{"compound": "MnFe2Co3", "space_group": "#65", "method": "LDA", "DOS near E_F (about ±0.2 eV) [states/eV per atom]": 1.454, "spin polarisation near the Fermi level [%]": -19.05, "max. atomic spin moment m_s [μB]": 2.505}
{"compound": "Sc6O4N", "space_group": "#5", "method": "r²SCAN", "D_calc [g cm⁻³]": 4.311, "average nearest-neighbour interatomic distance [Å]": 2.190, "length of lattice vector a [Å]": 5.481, "length of lattice vector b [Å]": 9.484, "lattice constant c [Å]": 5.465, "β (conventional cell) [deg]": 109.4}
{"compound": "AgSnCrSe3", "space_group": "Cmcm", "method": "r²SCAN", "DOS near E_F (about ±0.4 eV) [states/eV per atom]": 0.198, "max. atomic spin moment m_s [μB]": 3.076}
{"compound": "1T-PtSe2", "system": "beryllium substitutional on platinum (Be_Pt), 1 in 9", "method": "r²SCAN+D3(BJ)", "energy of substitution [eV]": 0.8}
{"compound": "Ta6W5Al", "space_group": "#12", "system": "rhenium substitutional on tungsten (Re_W) (site 3 of 3), 1 in 10", "method": "HSE06", "DOS near E_F (about ±0.4 eV) [states/eV per atom]": 0.518}
{"compound": "Pd3Ge4", "space_group": "#166", "system": "cadmium substitutional on palladium (Cd_Pd) (next to 7 Ge and 1 Pd), 1 in 12", "method": "BEEF-vdW", "DOS near E_F (about ±0.4 eV) [states/eV per atom]": 0.404}
{"compound": "MnCoSn4", "system": "thin (100)-oriented layer, about 10 Å thick, with Al for the outermost Sn", "method": "HSE06", "remark": "doubtful", "workfunction [eV]": 3.9}
{"compound": "double perovskite Cs2NaTbCl6", "system": "bromine substitutional on chlorine (Br_Cl), 1 in 18", "method": "r²SCAN", "remark": "doubtful: it includes the strain energy of another functional's geometry", "energy of substitution [eV]": 0.4}
{"compound": "InGa3N3As", "space_group": "#8", "system": "phosphorus substitutional on nitrogen (P_N) (next to 3 Ga and 1 In), 1 in 12", "method": "rMS-RPBEl", "remark": "doubtful: it includes the strain energy of another functional's geometry", "energy of substitution [eV]": -0.6}
{"compound": "TiSnS4", "space_group": "#82", "system": "aluminum substitutional on titanium (Al_Ti), 1 in 5", "method": "r²SCAN", "length of lattice vector a [Å]": 5.595, "lattice constant c [Å]": 10.16, "⟨d⟩ from the doped site to its 4 NNs [Å]": 2.252, "relative change in mean atomic volume [%]": -1.343}
{"compound": "Bi2Ge2O7", "space_group": "#12", "method": "HSE06", "heat of formation [eV/atom]": -1.5}
{"compound": "Y2TeS", "space_group": "R3m", "method": "PBEsol", "DOS near E_F (about ±0.2 eV) [states/eV per atom]": 0.175, "Fermi-surface average of v_F [10⁵ m/s]": 3.302, "VRH shear modulus G [GPa]": 50.08, "Young's modulus (Voigt–Reuss–Hill average) [GPa]": 125.2, "elastic tensor component C11 [GPa]": 133.3, "elastic tensor component C12 [GPa]": 45.43}
{"compound": "TiPd4Al3", "space_group": "#166", "method": "HSE06", "DOS near E_F (about ±0.2 eV) [states/eV per atom]": 0.373}
{"compound": "rock-salt RaO", "system": "(110) facet, 22.1 Å film", "method": "TPSS", "ionization potential (IP) [eV]": 2.4}
{"compound": "Pt2Cu", "space_group": "Pnma", "method": "r²SCAN+SOC", "DOS near E_F (about ±0.4 eV) [states/eV per atom]": 0.810}
{"compound": "SrPdNiZn", "space_group": "#160", "system": "(11-20) facet, 8.5 Å film", "method": "N12", "remark": "doubtful: it includes the strain energy of another functional's geometry", "surface energy per unit area [J m-2]": 1.0}